lithium nickel oxide Li₂NiO₃ (C2/m), (131) surface plane, non-spin-polarized by r2SCAN+U → surface formation energy 1.22 J m⁻²
gadolinium rhodium boride GdRh₄B₄ (P4₂/nmc), (103) surface plane by r2SCAN → surface formation energy 1.81 J m⁻²
iron rhodium silicide Fe₄RhSi (P4/mmm), (102) surface plane by r2SCAN → surface formation energy 2.36 J m⁻²
intermetallic Sc₂TiPt₃ (Immm), (112) surface plane by r2SCAN → surface formation energy 1.56 J m⁻²
nickel tantalum oxide Ni₄Ta₂O₉ (P3̄c1), (101̄2) surface plane by r2SCAN+U → surface formation energy 1.21 J m⁻²
intermetallic TaCo₄Ga₃ (I4/mmm), (114) surface plane by r2SCAN → surface formation energy 2.04 J m⁻²
GaAgSeS (Cc), (201̄) surface plane by r2SCAN+rVV10 → surface formation energy 0.53 J m⁻²
titanium carbide Ti₃C₂ (R3̄m), (011̄8) surface plane by r2SCAN → surface formation energy 1.99 J m⁻²
magnesium titanium oxide Mg₂TiO₄ (C2/m), (111̄) surface plane by r2SCAN → surface formation energy 0.84 J m⁻²
Lu2WO6 (P2/c), (001) surface by r2SCAN → surface formation energy 1.24 J m⁻²
Ga₃In₂As₃S₃ (Pmm2), (010) surface plane by r2SCAN → surface formation energy 0.51 J m⁻²
lead hafnium oxide PbHfO₃ (R3̄), (0001) surface plane by r2SCAN+rVV10 → surface formation energy 0.17 J m⁻²
alpha-RbN3 (I4/mcm), (100) surface by r2SCAN → surface formation energy 0.22 J m⁻²
HgAg₂SiSe₄ (I4̄2m), (001) surface plane by r2SCAN+rVV10 → surface formation energy 0.34 J m⁻²
copper cadmium aluminum sulfide CuCd₂AlS₄ (I4̄), (102) surface plane by r2SCAN → surface formation energy 0.56 J m⁻²
sodium scandium chloride NaScCl₄ (Pbcn), (110) surface plane by r2SCAN → surface formation energy 0.12 J m⁻²